Computed values

With RPBE, we obtain for diffusion of B along the Σ9 (221)[11̄0] symmetric tilt grain boundary of fcc Rh (remark: the same calculation in r2SCAN missed its lab check) an energy of substitutional B relative to the lowest-energy B configuration there of 1.06 eV and a ΔE(B_i) relative to the most stable B state there of 0.00 eV.
Calculations on an In atom (bonded to 6 O; 3.81 Å from the defect) at an O vacancy holding one H (charge +1; as H on metal; the missing O was bonded to 2 In and 1 Ga; nearest metals Ga at 1.9 Å, In at 2.3 Å, In at 2.6 Å, In at 3.2 Å and In at 3.4 Å) in indium gallium oxide (amorphous, 2 In per 1 Ga) with HSE06 on r2SCAN geometries (remark: such values missed their lab check, which had only other elements; a learned potential made the glass) yield a C_Q (e²qQ/h) of ¹¹⁵In of 230 MHz.
With HSE06 hybrid DFT, we obtain for a Si vacancy near the interface of Al₂O₃ on the (0001) face of 4H-SiC (3.3 Å from interface 1 toward the 4H-SiC bulk, Si face (0001) of 4H-SiC in contact with Al₂O₃, C-coordinated site, CN = 4) (remark: one site in one model; the defect moves or rebonds away from this site; this method missed its lab check) an isotropic hyperfine constant a_iso for C1̄3 on the atom carrying the most spin, charge state +1 of 123.2 MHz.
Calculations on an O atom (bonded to 4 In at 2.14 to 2.25 Å) in indium gallium oxide (amorphous, 3 In per 1 Ga) (no defects, quench #5) with r2SCAN with semicore states (remark: such values missed their lab check; a learned potential made the glass) yield a C_Q (e²qQ/h) of ¹⁷O of -1.51 MHz.
Calculations on a gain peak (mostly the symmetric C-H stretch of CH3 bonded to C) in the infrared difference spectrum (after less before, reacting groups only, field normal to the surface, 20 cm-1 line width) of the step O-H* + Hf(NEt2)4 → O-Hf(NEt2)3* + HNEt2 on (101)-oriented alpha-cristobalite SiO₂ with 4.9 Q3 Si-OH surface sites per nm² (computational cell 1.6 nm² in area) with r2SCAN+rVV10 (remark: not checked against measurements; the product may have lower forms) yield a height-matched single-line IR intensity gained per simulation cell of 37 km/mol.
Calculations on a free-standing 1.91 nm thick (001) film of RhSi (Pnma) (24 atomic layers, both faces Si-terminated and cut 0.93 Å above the next Rh layer, 300 K, current along [100]) with r2SCAN meta-GGA (remark: not checked against measurements) yield a Sharvin conductance per width G_Sh/W at a Fermi-level offset of -0.2 eV of 3.44 G₀/nm, a Sharvin conductance per width G_Sh/W at a Fermi-level offset of -0.1 eV of 2.26 G₀/nm, a Sharvin conductance per width G_Sh/W at a Fermi-level offset of +0.1 eV of 3.42 G₀/nm and a Sharvin conductance per width G_Sh/W at a Fermi-level offset of +0.2 eV of 4.63 G₀/nm.
With r2SCAN on HSE06 geometries, we obtain for an yttrium substitutional on hafnium paired with a strontium substitutional on hafnium in HfZrO₄ (Pc, no. 7) (polar orthorhombic phase, Hf and Zr in alternate (001) planes, charge 0, spin 1/2, about C1 symmetry, nucleus: Zr with 7 O at 2.08 to 2.30 Å, 2.11 Å from the atom with the most spin) (remark: a lower, rearranged state exists; the isotropic part lacks core polarization; in a test radical the isotropic part was over 25% off the all-electron value) a ⁹¹Zr anisotropic hyperfine coupling constant b (A∥ = a + 2b) of 0.34 MHz.
Calculations on the transition state for diffusion of F into the Al-terminated NiAl(100) surface (1.5 F atoms/nm², between its most stable site on the surface and that up to 2.15 Å deep) with rev-vdW-DF2 yield a z(F) − z(top atoms of clean surface) of -1.06 Å, a shortest d(F–Al) of 1.95 Å, a shortest d(F–Ni) of 2.15 Å and an AIM atomic charge q_F of -0.99 e.